First-principles data

[r2SCAN meta-GGA] amorphous In-Ga mixed oxide with a molar In-to-Ga ratio of 1:2, O atom (bonded to 3 Ga; 2.91 Å from the defect) at an O vacancy (charge +2; the missing O was bonded to 3 Ga; nearest metals Ga at 1.9 Å, Ga at 2.2 Å, Ga at 2.6 Å, In at 2.8 Å and Ga at 3.1 Å) (remark: such values missed their lab check; a learned potential made the glass; includes a lasting rearrangement of the glass): oxygen-17 quadrupolar coupling C_Q = 5.02 MHz, quadrupolar asymmetry = 0.30
[LAK on r2SCAN geometries] amorphous In-Ga mixed oxide with a molar In-to-Ga ratio of 1:1, O atom (bonded to 1 In and 3 Ga; to 3 Ga without the defect; 3.38 Å from the defect) at an O vacancy (charge 0; the missing O was bonded to 1 In and 2 Ga; nearest metals Ga at 1.5 Å, Ga at 1.7 Å, In at 2.3 Å, In at 3.5 Å and In at 3.6 Å) (remark: such values missed their lab check; a learned potential made the glass; the sign means little, as η is near 1): oxygen-17 quadrupolar coupling C_Q = 3.54 MHz
[HSE06 on r2SCAN geometries] amorphous Ga-Zn oxide (Ga:Zn = 2:1), O atom (bonded to 2 Ga and 1 Zn at 1.85 to 1.94 Å), defect-free, quenched sample 4 (remark: such values missed their lab check; a learned potential made the glass): oxygen-17 quadrupolar coupling C_Q = 5.84 MHz
[HSE06 on r2SCAN geometries] amorphous In-Zn oxide (In:Zn = 1:2), O atom (bonded to 1 In and 3 Zn; 3.23 Å from the defect) at an O vacancy (charge +2; the missing O was bonded to 1 In and 3 Zn; nearest metals Zn at 1.9 Å, Zn at 2.3 Å, In at 2.3 Å, Zn at 2.6 Å and Zn at 2.9 Å) (remark: such values missed their lab check; a learned potential made the glass): oxygen-17 quadrupolar coupling C_Q = 3.63 MHz
[r2SCAN meta-GGA] a-InGaZnO4 obtained at a quenching rate of 3 K ps⁻¹, O atom (bonded to 1 In, 1 Ga and 2 Zn; 3.12 Å from the defect) at an O vacancy holding one H (charge -1; as H on metal; the missing O was bonded to 1 In, 1 Ga and 2 Zn; nearest metals Zn at 1.3 Å, Ga at 1.9 Å, Zn at 1.9 Å, In at 2.6 Å and Ga at 3.2 Å) (remark: such values missed their lab check; a learned potential made the glass; it may ionize in a larger cell; metals trap two of the electrons, and in HSE06 such forms are almost never as stable as charge +1): oxygen-17 quadrupolar coupling C_Q = -1.40 MHz, quadrupolar asymmetry = 0.49
[HSE06 on r2SCAN geometries] amorphous Ga-Zn mixed oxide with a molar Ga-to-Zn ratio of 5:1, O atom (bonded to 2 Ga and 1 Zn at 1.82 to 2.01 Å), pristine structure from quench run 5 (remark: such values missed their lab check; a learned potential made the glass): oxygen-17 quadrupolar coupling C_Q = 5.57 MHz
[LAK on r2SCAN geometries] amorphous In-Ga mixed oxide with a molar In-to-Ga ratio of 1:5, O atom (bonded to 3 Ga; 2.68 Å from the defect) (the higher in coupling of 2 such) at an O vacancy holding two H (charge 0; as two H on metals; the missing O was bonded to 3 Ga; nearest metals Ga at 1.9 Å, Ga at 2.0 Å, Ga at 2.1 Å, Ga at 3.7 Å and Ga at 3.9 Å) (remark: such values missed their lab check; a learned potential made the glass): oxygen-17 quadrupolar coupling C_Q = 4.85 MHz
[HSE06 on r2SCAN geometries] amorphous InGaZnO_x (In/Ga/Zn molar ratio 1/4/1), O atom (bonded to 1 In, 2 Ga and 1 Zn; 2.37 Å from the defect) at an O vacancy (charge +2; the missing O was bonded to 1 In, 2 Ga and 1 Zn; nearest metals Ga at 1.9 Å, Zn at 2.2 Å, In at 2.3 Å, Ga at 2.4 Å and Ga at 3.5 Å) (remark: such values missed their lab check; a learned potential made the glass; includes a lasting rearrangement of the glass): oxygen-17 quadrupolar coupling C_Q = 3.19 MHz
[r2SCAN meta-GGA] amorphous Ga-Zn mixed oxide with a molar Ga-to-Zn ratio of 1:5, O atom (bonded to 4 Zn; 3.22 Å from the defect) at an O vacancy holding one H (charge +1; as H on metal; the missing O was bonded to 1 Ga and 3 Zn; nearest metals Ga at 1.8 Å, Zn at 2.0 Å, Zn at 2.5 Å, Zn at 2.7 Å and Ga at 3.2 Å) (remark: such values missed their lab check; a learned potential made the glass): oxygen-17 quadrupolar coupling C_Q = -2.53 MHz, quadrupolar asymmetry = 0.71
[LAK on r2SCAN geometries] amorphous In-Ga-Zn oxide (In:Ga:Zn = 2:1:3), O atom (bonded to 2 In, 1 Ga and 1 Zn; to 1 In, 1 Ga and 1 Zn without the defect; 3.76 Å from the defect) at interstitial H (charge -1; as a hydroxyl; nearest metals Ga at 2.3 Å, Zn at 2.6 Å, Ga at 2.6 Å, In at 2.8 Å and In at 2.8 Å) (remark: such values missed their lab check; a learned potential made the glass; metals trap two of the electrons, and in HSE06 such forms are almost never as stable as charge +1; includes a lasting rearrangement of the glass): oxygen-17 quadrupolar coupling C_Q = 1.18 MHz
[HSE06 on r2SCAN geometries] amorphous In-Zn mixed oxide with a molar In-to-Zn ratio of 2:1, O atom (neighbours Zn at 2.17 Å (which has 5 O), In at 2.27 Å (5 O), In at 2.28 Å (5 O), In at 2.30 Å (5 O), In at 2.31 Å (6 O); 2.33 Å from the defect) at an O vacancy (charge 0; the missing O was bonded to 3 In; nearest metals In at 1.7 Å, In at 2.3 Å, In at 2.5 Å, In at 3.0 Å and In at 3.2 Å) (remark: such values missed their lab check; a learned potential made the glass; the structure isn't a minimum in HSE06): oxygen-17 quadrupolar coupling C_Q = 1.91 MHz, quadrupolar asymmetry = 0.87
[r2SCAN meta-GGA] amorphous In-Zn mixed oxide with a molar In-to-Zn ratio of 5:1, O atom (bonded to 3 In at 2.04 to 2.15 Å), pristine structure from quench run 4 (remark: such values missed their lab check; a learned potential made the glass): oxygen-17 quadrupolar coupling C_Q = 5.32 MHz, quadrupolar asymmetry = 0.43
[r2SCAN meta-GGA] amorphous In-Ga mixed oxide with a molar In-to-Ga ratio of 2:1, O atom (bonded to 3 In and 1 Ga; to 3 In without the defect; 3.74 Å from the defect) at an O vacancy holding one H (charge +1; as H on metal; the missing O was bonded to 2 In and 2 Ga; nearest metals In at 1.9 Å, Ga at 2.0 Å, In at 2.1 Å, Ga at 2.9 Å and Ga at 3.6 Å) (remark: such values missed their lab check; a learned potential made the glass; includes a lasting rearrangement of the glass): oxygen-17 quadrupolar coupling C_Q = 1.64 MHz, quadrupolar asymmetry = 0.77
[HSE06 on r2SCAN geometries] amorphous InGaZnO_x (In/Ga/Zn molar ratio 2/3/1), O atom (bonded to 2 In, 1 Ga and 1 Zn; 2.44 Å from the defect) at an O vacancy with one H 5.5 Å away (charge +1; as H on metal; the missing O was bonded to 1 In and 2 Ga; the metals nearest to the vacant site are Ga at 1.8 Å, Ga at 2.1 Å, In at 2.3 Å, Ga at 2.8 Å and Ga at 3.3 Å) (remark: such values missed their lab check; a learned potential made the glass): oxygen-17 quadrupolar coupling C_Q = -1.35 MHz
[r2SCAN meta-GGA] amorphous InGaZnO_x (In/Ga/Zn molar ratio 3/2/1), O atom (bonded to 2 In, 1 Ga and 1 Zn; 3.93 Å from the defect) at an O vacancy holding one H (charge +1; as H on metal; the missing O was bonded to 1 In, 1 Ga and 2 Zn; nearest metals In at 2.0 Å, Zn at 2.1 Å, Zn at 2.3 Å, Ga at 2.5 Å and In at 3.6 Å) (remark: such values missed their lab check; a learned potential made the glass; includes a lasting rearrangement of the glass): oxygen-17 quadrupolar coupling C_Q = -2.75 MHz, quadrupolar asymmetry = 0.70
[HSE06 on r2SCAN geometries] amorphous Ga-Zn oxide (Ga:Zn = 1:1), O atom (bonded to 2 Ga and 1 Zn at 1.82 to 1.96 Å) (the higher in coupling of 2 such), defect-free, quenched sample 4 (remark: such values missed their lab check; a learned potential made the glass): oxygen-17 quadrupolar coupling C_Q = 6.01 MHz